Computed values

- LaRhSi₂ (No. 166): r2SCAN average DOS within approximately ±0.2 eV of the Fermi level 0.404 states/eV per atom, average Fermi velocity 4.644 10⁵ m/s, intraband plasma frequency ω_p (isotropic average) 3.766 eV, in-plane Drude plasma frequency 4.170 eV, free-carrier plasma energy in the c direction 2.790 eV, ⟨ρλ⟩ (orientational average) 19.12 10⁻¹⁶ Ω m²